Calculated properties

When NdIr3B2 in P6/mmm (uniaxial strain ε = -2.4% along [11-20]) is calculated with MACE-MPA-0 (machine-learned potential), the total energy per atom referenced to zero strain is 8.596 meV atom⁻¹ and the σ (uniaxial, tension positive) is -8.432 GPa. When Hf5C2N3 in I4/mmm is calculated with LAK, the DOS near EF (about ±0.2 eV) is 0.212 states/eV per atom.